KPrTe2(10-11) [R-3m]/InAs(110) [F-43m] by r2SCAN+rVV10 -> work of separation per unit area 0.37 J m-2, smallest cross-interface atomic separation 2.88 Å, interface dipole potential step ΔV -0.92 eV
MoO3(100) [Pnma]/As2Te3(001) [C2/m] by r2SCAN+rVV10 -> work of separation per unit area 0.25 J m-2, smallest cross-interface atomic separation 2.86 Å, interface dipole potential step ΔV 1.40 eV
AlGaN2(100) [Pmc21] [wurtzite (11-20)]/CaPdF6(01-12) [R-3] by r2SCAN+rVV10 -> work of separation per unit area 2.33 J m-2, smallest cross-interface atomic separation 1.75 Å, interface dipole potential step ΔV -1.05 eV
Zr5Si3(10-10) [P63/mcm]/YP(100) [Fm-3m] by r2SCAN+rVV10 -> work of separation per unit area 2.34 J m-2, smallest cross-interface atomic separation 2.66 Å, work function of Zr5Si3 minus that of YP -0.19 eV
SrHfO3(001)–Cu(111) interface by r2SCAN+rVV10 (remark: this method failed a lab check: a work of adhesion's change between two substrates) -> interface separation energy 1.17 J m-2, work of adhesion (limited to the metal's work of cohesion) 1.17 J m-2, equilibrium contact angle 112 °
Bi(0001) [R-3m]/TlBiTe2(0001) [R-3m] by r2SCAN+rVV10 (remark: this method failed a lab check: work of separation) -> work of separation per unit area 0.39 J m-2
ZrTe2(0001) [P-3m1]/ZrTe5(010) [Cmcm] by r2SCAN+rVV10 -> work of separation per unit area 0.21 J m-2, smallest cross-interface atomic separation 3.82 Å, work function of ZrTe2 minus that of ZrTe5 0.50 eV
NdSb(100) [Fm-3m]/ThP(100) [Fm-3m] by r2SCAN+rVV10 -> work of separation per unit area 0.99 J m-2, smallest cross-interface atomic separation 3.18 Å, work function of NdSb minus that of ThP 1.13 eV